At the SG4 level, cesium thallium chloride (Cs₂Tl₃Cl₅) (C2/m, #12) shows a hole mass (harmonic mean over directions) of 2.470 m_e.
At the r²SCAN+rVV10 level, rubidium lithium chromium iodide (Rb₂LiCrI₆) (P-3m1, #164) shows a hole mass (harmonic mean over directions) of 1.024 m_e and a largest spin moment on one atom of 3.175 μB.
At the r²SCAN+SOC level, cesium aluminum hydride (CsAlH₂) (Cmcm, #63) shows a hole mass (harmonic mean over directions) of 0.306 m_e.
According to rVV10, a two-dimensional crystal of hafnium tin platinum selenide (HfSnPtSe₆) (R3, #146) (N = 3 layers) has a hole mass (harmonic mean over directions) of 1.762 m_e.
According to GGA-PBEsol, MgZnSi₂O₆ (C2/c, #15) has a hole mass (harmonic mean over directions) of 4.853 m_e, a shear modulus (Hill average) of 60.42 GPa, a Young's modulus (Hill average) of 148.9 GPa, a Poisson's ratio (Hill average) of 0.232 and a longitudinal speed of sound in a polycrystal of 6.870 km/s.
According to GGA-PBEsol, Al₃InGe₄O₁₄ (R-3m, #166) (remark: doubtful) has a hole mass (harmonic mean over directions) of 1.040 m_e.
At the OFR2 level, Mg4SiGeO8 (Pmc21) shows a hole mass (harmonic mean over directions) of 2.185 m_e.
At the TASK level, CaTlSCl (R3m, #160) shows a hole mass (harmonic mean over directions) of 0.862 m_e.
At the r²SCAN level, InAl2As3 (Cc) shows a hole mass (harmonic mean over directions) of 0.218 m_e.
At the r²SCAN level, Cs4MgP2 (R-3m) shows a hole mass (harmonic mean over directions) of 1.687 m_e, a shear modulus (Hill average) of 5.03 GPa, a Young's modulus (Hill average) of 13.36 GPa, an elastic constant C11 of 21.67 GPa, an elastic constant C12 of 9.06 GPa and an elastic constant C13 of 6.49 GPa.
At the r²SCAN+D3(BJ) level, a sheet of CdI2 (R-3m) (2 layers) shows a hole mass (harmonic mean over directions) of 0.644 m_e.
According to r²SCAN, GaAlBAs₂P (C2, #5) has a hole mass (harmonic mean over directions) of 0.235 m_e and an energy of mixing from GaAlBP3 and GaAlBAs3 in the Imm2 structure of 9.351 meV/atom.
According to GGA-PBEsol, B-Nb₂O₅ (C2/c, #15) has a hole mass (harmonic mean over directions) of 3.436 m_e.
At the GFN1-xTB (tight binding) level, W4Se7S (Cm) shows a hole mass (harmonic mean over directions) of 1.174 m_e.
At the rMS-RPBEl level, Na₄MgZnCl₄Br₄ (Immm, #71) (remark: doubtful) shows a hole mass (harmonic mean over directions) of 1.479 m_e.
At the r²SCAN level, Cd₂GeSe₄ (I-42m, #121) shows a hole mass (harmonic mean over directions) of 0.761 m_e.
According to AM05, InAl4P5 (I-4) has a hole mass (harmonic mean over directions) of 0.313 m_e.
At the GGA-PBEsol level, KYSiSe₃S (P2₁, #4) shows a hole mass (harmonic mean over directions) of 0.722 m_e and an energy of mixing from KYSiS4 and KYSiSe4 in the P21 structure of -1.945 meV/atom.
According to r²SCAN, CsBaIrH6 (F-43m) (remark: doubtful) has a hole mass (harmonic mean over directions) of 7.538 m_e.
According to DFT-LDA, MgHgZn₂Te₂Se₂ (P1, #1) has a hole mass (harmonic mean over directions) of 0.176 m_e and an energy of mixing from MgHgZn2Te4 and MgHgZn2Se4 in the I-4 structure of 8.984 meV/atom.
At the r²SCAN+rVV10 level, indium aluminum oxide (In₃AlO₆) (P-6m2, #187) (remark: doubtful) shows a hole mass (harmonic mean over directions) of 4.896 m_e.
At the r²SCAN level, Ga₂SiTe (I-42d, #122) shows a hole mass (harmonic mean over directions) of 0.166 m_e, a shear modulus (Hill average) of 35.57 GPa, a Young's modulus (Hill average) of 88.38 GPa, an elastic constant C11 of 90.71 GPa, an elastic constant C12 of 40.48 GPa and an elastic constant C13 of 40.00 GPa.
According to vdW-DF-cx, BaCaTi2O6 (P4mm) (remark: doubtful) has a hole mass (harmonic mean over directions) of 1.345 m_e.
At the r²SCAN level, Cu₂SiS₃ (Cmc2₁, #36) shows a hole mass (harmonic mean over directions) of 0.764 m_e.